DFT results

Calculations on CuSnO₃ (space group Cc, monoclinic) with r²SCAN+U yield a largest site-resolved magnetic moment of 0.71 μ_B, a μ_0M_s of 0.00 T and an E(lowest non-FM order) − E(FM) of -5 meV per magnetic atom.
Calculations on VFeAu (space group P4/nmm) with PBEsol yield a volume of 14 Å³/atom.
With r2SCAN, we obtain for Rb2CuVO4 (space group Pnma) a volume of 19 Å³/atom.
With r2SCAN, we obtain for the Ba₂Tc₃O₈(101̄) surface (space group Cmmm, orthorhombic) (remark: may be polar) a γ_surf of 1.2 J/m².
Calculations on B₁₃As₃ (space group P1, triclinic) with HSE06 yield a calculated band-gap energy of 2.2 eV.
Calculations on SnV2O5 (space group Cc) with r²SCAN+U+rVV10 yield a volume of 11 Å³/atom.
Calculations on Be₄SiC₃ (space group I4̄m2, tetragonal) with r2SCAN yield a net spin moment of 0.0 Bohr magnetons per atom.
With r2SCAN, we obtain for ordered In₀.₂₅Al₀.₇₅N (space group P2₁, monoclinic) a calculated band-gap energy of 3.1 eV.
Calculations on SnTeS₄ (space group P2/c, monoclinic) with r2SCAN yield a G of 13 GPa and an elastic modulus (E) of 34 GPa.
With r2SCAN, we obtain for CuMoO₃ (space group P1̄, triclinic) a volume of 15 Å³/atom.
With r2SCAN, we obtain for the La₂Fe₃RhGe₄(001) surface (space group P4̄m2, tetragonal) a γ_surf of 1.3 J/m².
Calculations on the (110) surface of Pd2TiIn (space group Fm-3m) with r2SCAN yield a γ_surf of 1.4 J/m².
Calculations on the Cr₃Mn₂(101) surface (space group P4̄2₁m, tetragonal) with r²SCAN+rVV10 yield a γ_surf of 2.2 J/m².
With HSE06, we obtain for Na₄WO₅ (space group P1̄, triclinic) a calculated band-gap energy of 5.0 eV.
With r2SCAN, we obtain for CuPd₂F₆ (space group P2₁/c, monoclinic) an E_form of -1.5 eV/atom.
With PBEsol, we obtain for Cr₅Si₃ (space group P6₃/mcm, hexagonal) a largest site-resolved magnetic moment of 0.85 μ_B, a μ_0M_s of 0.00 T, an abs((N_↑ − N_↓)/(N_↑ + N_↓)) at E_F of 0.00 % and an E(lowest non-FM order) − E(FM) of -7 meV per magnetic atom.
Calculations on LuCu₇O₁₂ (space group Im3̄, cubic) with r²SCAN+U yield a compression modulus of 206 GPa.
With r²SCAN+U, we obtain for Co₃Ir₂O₇ (space group Pmn2₁, orthorhombic) a crystal density of 9.09 g/cm³ and a density of states at the Fermi level of 0.215 per eV per atom.
With PBEsol, we obtain for Ti3VN5 (space group Cm) a G of 166 GPa and an elastic modulus (E) of 396 GPa.
Calculations on In₄As₂S₃ (space group P1, triclinic) with r²SCAN+rVV10 yield a net spin moment of 0.0 Bohr magnetons per atom.
With r²SCAN+DMFT at 600 K with a fixed double counting, we obtain for full-Heusler Ir₂MnAl (double counting: fixed, kelvin: 600) a proportion of states on the magnetic ions at the poorer edge of the DMFT band gap, defined as 0 if the gap is absent or set by a broad band of 0.00 %.
With r2SCAN, we obtain for MoFe₃Au₃ZnSn (space group Immm, orthorhombic) (remark: the magnetic order is undecided) a largest site-resolved magnetic moment of 2.95 μ_B, a μ_0M_s of 0.62 T, an abs((N_↑ − N_↓)/(N_↑ + N_↓)) at E_F of 24 % and an E(lowest non-FM order) − E(FM) of 0.0 meV per magnetic atom.
With r²SCAN+rVV10, we obtain for NbCuSiSb (space group Cmcm, orthorhombic) a crystal density of 7.72 g/cm³, a signed distance to the hull of all other phases (positive above) of 50 meV/atom, an atomisation energy per atom of 4.98 eV/atom and a density of states at the Fermi level of 0.20 per eV per atom.
With r²SCAN+rVV10, we obtain for chalcopyrite AuInTe₂ a crystal density of 7.18 g/cm³, a signed distance to the hull of all other phases (positive above) of 41 meV/atom, an atomisation energy per atom of 3.11 eV/atom and a density of states at the Fermi level of 0.00 per eV per atom.
With PBEsol+DMFT at 600 K with a fixed double counting, paramagnetic, we obtain for Co7Ge (space group C2/m) (double counting: fixed, bands: pbesol, kelvin: 600) a calculated paramagnetic-phase band gap from dynamical mean-field theory of 0.0 eV, a DMFT mass enhancement of 3.32, a Sommerfeld coefficient γ per formula unit from DMFT of 330.5 mJ/(mol K²), a largest screened local moment along one axis from paramagnetic DMFT of 1.08 μ_B and a largest single-axis instantaneous local moment from dynamical mean-field theory of 1.67 μ_B.
With PBEsol, we obtain for Zr₂Fe₃Al (space group P6₃/mmc, hexagonal) a compression modulus of 164 GPa.
Calculations on the HgBeTe₂(120) surface (space group Pna2₁, orthorhombic) with r²SCAN+rVV10 yield a γ_surf of 0.3 J/m².
With PBEsol, we obtain for L10 NiCu a G of 75 GPa and an elastic modulus (E) of 200 GPa. Experiment gives Cu0.5Ni0.5 (alloy, Fm-3m) a Young's modulus of 200 GPa (film, homogeneous annealed foil, (111) texture, in-plane, microtensile test).
Calculations on YFe2OsB2 (space group P6422) with r2SCAN yield a largest site-resolved magnetic moment of 2.28 μ_B, a μ_0M_s of 0.00 T, an abs((N_↑ − N_↓)/(N_↑ + N_↓)) at E_F of 0.00 % and an E(lowest non-FM order) − E(FM) of -6.8 meV per magnetic atom.
With r²SCAN+U, we obtain for Fe9O10 (space group P-1) a crystal density of 5.55 g/cm³ and a signed distance to the hull of all other phases (positive above) of 42 meV/atom.
With r2SCAN, we obtain for TcNiSi₂ (space group P4/nmm, tetragonal) a crystal density of 7.34 g/cm³, a signed distance to the hull of all other phases (positive above) of 78 meV/atom, an atomisation energy per atom of 5.54 eV/atom and a density of states at the Fermi level of 0.27 per eV per atom.
With HSE06, we obtain for Na3AlRu2Si2O12 (space group I41/acd) a calculated minimum vertical gap between the valence and conduction bands of 2.32 eV.